Calculated properties

compound	symmetry	theory	mixing enthalpy with respect to R-3m LaIr3 and R-3m CeIr3 [meV per atom]
La2CeIr9	R3m	PBEsol	2.695